When ruthenium replacing zinc in B4 zinc oxide (charge 0, spin 2, about Cs symmetry, nucleus: O with 4 Zn at 1.97 to 1.98 Å, 3.59 Å from the atom with the most spin) is calculated with HSE06, the principal ¹⁷O hyperfine value (smallest in size) is -0.17 MHz, the principal ¹⁷O hyperfine value (middle in size) is -0.21 MHz, the principal ¹⁷O hyperfine value (largest in size) is -1.18 MHz and the core-polarization part of the isotropic ¹⁷O hyperfine coupling is 0.10 MHz. When wurtzite GaN co-doped with Mg (4.17% of cation sites) and Ta (2.08% of cation sites) (zero stress, one Ga45Mg2TaN48 SQS supercell, best unconstrained minimum-energy path found for switching 48 f.u.) is calculated with PBEsol (remark: not checked against measurements), the switching barrier is 107.3 meV per formula unit. When an adlayer of CN on Ir(100) (1.19 nm² cell) is calculated with rev-vdW-DF2, the work function (10.1 per nm²) is 8.22 eV, the mean Bader charge per adsorbate (10.1 per nm²) is -0.40 e, the work function (11.8 per nm²) is 8.52 eV, the mean Bader charge per adsorbate (11.8 per nm²) is -0.33 e, the work function (13.4 per nm²) is 9.20 eV and the mean Bader charge per adsorbate (13.4 per nm²) is -0.24 e. We ran TASK on an N vacancy plus O close to the interface between Si3N4 and a polar face of GaN (1.5 Å from the Ga-face GaN (0001) interface (interface 1) into the amorphous Si3N4) (remark: one site in one model; the defect moves or rebonds away from this site; the same calculation in HSE06 missed its lab check) and found that its transition level above valence band of GaN (+1/-1) is 2.20 eV. We ran r2SCAN+rVV10 with HSE06 band edges on Cr on Sb's site in BiSbTe3 in P2/m (an ordered alloy) (remark: a charge may not be stable; this method missed its lab check) and found that its highest stable charge is 0.00 e and its lowest stable charge is -1 e. When the gas-phase ion-pair formation e⁻ + Ru(CO)(tBu-dad) → Ru(tBu-dad)⁻ + CO⁺ + e⁻ (tBu-dad: 1,4-di-tert-butyl-1,4-diazabutadiene) is calculated with B2GP-PLYP-D3(BJ)//ωB97X-D3(BJ) (remark: not checked against measurements; a ground state's spin is unsure), the thermochemical threshold energy at 0 K is 16.29 eV. When the etch step (*O)SiF3 + ClF3(g) → *OClF2 + SiF4(g) (ClF3 breaking the last Si-O back bond; once the site has reacted with 2 HF) on single-silanol-terminated (101) surface of α-cristobalite SiO2 with a hydroxyl density of 4.9 nm⁻² (1.63 nm² surface cell) is calculated with HSE06-D3(BJ)//r2SCAN+rVV10 with a ωB97M-V cluster correction (remark: r2SCAN+rVV10 missed its lab check on barriers; a higher saddle may lie on the way; a lower path may exist; the saddle covers only a later part of the step; the saddle covers only part of the step), the reverse barrier (from the adsorbed products) is 0.74 eV. We ran B3LYP-D4/C-PCM on the second intermediate in the aqueous cleavage of the Si-B bond of SiF3-BH3⁻ (a cluster model of boron-doped silicon) by OH⁻ (3 further explicit waters, etchant at 1 mol/L, associative path; at this point: adduct) (remark: continuum solvation is poor at so high a charge) and found that its Si-B distance (bond to the leaving group) is 2.212 Å, its Si-O distance (new bond) is 1.643 Å and its angle between the new bond and the bond to the leaving group is 127 degrees.